Computed values

spinel CdAl2O4 (space group Fd-3m) / r²SCAN / bulk modulus: 196 GPa
CuGeLi (space group P$\bar{6}$m2) / r²SCAN / bulk modulus: 73 GPa